Within SCAN, NiPt2 in Cmmm is found to have a net spin moment of 0.52 μ_B/atom. Within HISS, CoCu8 in I4/mmm is found to have a net spin moment of 0.21 μ_B/atom. MnCu5As in P4/mmm (at 20 GPa) was studied in r2SCAN+rVV10, where its net spin moment equals 0.61 μ_B/atom. Ca3V2O7 in I4/mmm was studied in hybrid DFT (HSE06), where its net spin moment equals 0.17 μ_B/atom. Within PBEsol+SOC, tetragonal BaFeO2H in P4/mmm, tetragonal is found to have a net spin moment of 0.58 μ_B/atom. Within DFT (PBEsol), orthorhombic BaCo2GaAs in Cmme, orthorhombic (spins ferromagnetic) is found to have a net spin moment of 0.02 μ_B/atom. Within PBEsol+SOC, Ta2Mn4GeSi in P4/mmm is found to have a net spin moment of 0.09 μ_B/atom. Within r2SCAN+rVV10, trigonal TiV3Pb2Ge2 in P3m1, trigonal is found to have a net spin moment of 0.48 μ_B/atom. Within DFT (r2SCAN), tetragonal Sr2Cu2CoO2S2 in I4/mmm, tetragonal (remark: doubtful: the cells may be in different spin or electronic states, so their differences needn't come from the stated change) is found to have a net spin moment of 0.25 μ_B/atom. Within hybrid DFT (HSE06), hexagonal VNiSb in P6_3/mmc, hexagonal is found to have a net spin moment of 0.61 μ_B/atom. tetragonal FeIrPt6 in I4/mmm, tetragonal was studied in rMS-RPBEl, where its net spin moment equals 0.58 μ_B/atom. tetragonal La2Ni4CoSi3 in P-4m2, tetragonal was studied in PBEsol+SOC, where its net spin moment equals 0.22 μ_B/atom.